In2GaPSb2 [I-4m2]; PET-MAD-S 1.6 (machine-learned potential); VRH shear modulus G: 25.74 GPa; VRH-averaged elastic modulus E: 66.04 GPa; elastic stiffness coefficient c11: 89.30 GPa; elastic stiffness coefficient c12: 22.58 GPa; elastic stiffness coefficient c13: 39.73 GPa; elastic stiffness coefficient c33: 73.76 GPa
MgLuScB6 [P-6m2]; PET-MAD-S 1.6 (machine-learned potential); VRH shear modulus G: 138.0 GPa; VRH-averaged elastic modulus E: 314.8 GPa; max. Γ phonon freq. (computed cell): 681.1 1/cm; MgSc2B6–MgLu2B6 mixing energy (P6/mmm endmembers as reference): 3.641 meV atom⁻¹; Poisson's ratio (Hill): 0.140; longitudinal sound velocity vl (polycrystalline): 7.700 km/s
Ca6SeTe4S [C2/m]; PET-OMat-S (machine-learned potential); VRH shear modulus G: 26.04 GPa; VRH-averaged elastic modulus E: 64.48 GPa; max. Γ phonon freq. (computed cell): 232.3 1/cm; Ca6SeTe5–Ca6SeS5 mixing energy (C2/m endmembers as reference): 24.84 meV atom⁻¹; Poisson's ratio (Hill): 0.238; longitudinal sound velocity vl (polycrystalline): 4.372 km/s
Hf3TiMo4N4 [I4mm]; MACE-MPA-0 (machine-learned potential); VRH shear modulus G: 117.7 GPa; VRH-averaged elastic modulus E: 308.4 GPa; max. Γ phonon freq. (computed cell): 588.9 1/cm; HfMoN–TiMoN mixing energy (P4/nmm endmembers as reference): 6.738 meV atom⁻¹; Poisson's ratio (Hill): 0.310; longitudinal sound velocity vl (polycrystalline): 6.241 km/s
Cs2NaAs [P63/mmc]; MACE-MPA-0 (machine-learned potential) (remark: doubtful: it relaxed to a cell whose proportions differ from the given one's by over 8%); VRH shear modulus G: 5.67 GPa; VRH-averaged elastic modulus E: 14.00 GPa; elastic stiffness coefficient c11: 20.35 GPa; elastic stiffness coefficient c12: 5.52 GPa; elastic stiffness coefficient c13: 5.03 GPa; elastic stiffness coefficient c33: 11.00 GPa
LaYO4 [Cm]; MACE-MPA-0 (machine-learned potential); VRH shear modulus G: 46.56 GPa; VRH-averaged elastic modulus E: 125.5 GPa; Poisson's ratio (Hill): 0.347; longitudinal sound velocity vl (polycrystalline): 5.958 km/s; shear sound speed (polycrystalline): 2.884 km/s; Debye temperature (elastic): 396.4 K
MgAuIn [F-43m]; MACE-MPA-0 (machine-learned potential); VRH shear modulus G: 17.74 GPa; VRH-averaged elastic modulus E: 47.82 GPa; elastic stiffness coefficient c11: 71.66 GPa; elastic stiffness coefficient c12: 42.72 GPa; elastic stiffness coefficient c44: 20.33 GPa; Poisson's ratio (Hill): 0.348
PbCd3Se4 [Cm]; DFT-HSE06; VRH shear modulus G: 6.60 GPa; VRH-averaged elastic modulus E: 18.28 GPa; Poisson's ratio (Hill): 0.385; longitudinal sound velocity vl (polycrystalline): 2.433 km/s; shear sound speed (polycrystalline): 1.051 km/s; Debye temperature (elastic): 113.9 K
Ba3Sr2CaO6 [P-62m]; rigid-ion Morse (force field); VRH shear modulus G: 31.81 GPa; VRH-averaged elastic modulus E: 82.38 GPa; max. Γ phonon freq. (computed cell): 516.0 1/cm; BaSrO2–BaCaO2 mixing energy (P-6m2 endmembers as reference): 6.819 meV atom⁻¹; Poisson's ratio (Hill): 0.295; longitudinal sound velocity vl (polycrystalline): 4.463 km/s
MgCd4S5 [I-4m2]; PET-OMat-S+D3(BJ) (machine-learned potential); VRH shear modulus G: 16.68 GPa; VRH-averaged elastic modulus E: 45.68 GPa; elastic stiffness coefficient c11: 86.62 GPa; elastic stiffness coefficient c12: 36.90 GPa; elastic stiffness coefficient c13: 52.03 GPa; elastic stiffness coefficient c33: 68.52 GPa
VMo3Ge8 [Immm]; PET-OMAD-S (machine-learned potential); VRH shear modulus G: 120.8 GPa; VRH-averaged elastic modulus E: 290.2 GPa; max. Γ phonon freq. (computed cell): 263.2 1/cm; MoGe2–VGe2 mixing energy (I4/mmm endmembers as reference): -0.871 meV atom⁻¹; Poisson's ratio (Hill): 0.201; longitudinal sound velocity vl (polycrystalline): 6.100 km/s
V3Mn2Al2 [R-3m]; PET-OMat-S (machine-learned potential); VRH shear modulus G: 84.42 GPa; VRH-averaged elastic modulus E: 215.1 GPa; elastic stiffness coefficient c11: 292.7 GPa; elastic stiffness coefficient c12: 109.6 GPa; elastic stiffness coefficient c13: 81.42 GPa; elastic stiffness coefficient c33: 297.4 GPa